First-principles data

At the r2SCAN meta-GGA level, Nb2Mo4IrGa [Pm] shows a Ga-site bond length averaged over the 12 nearest neighbours of 2.806 Å.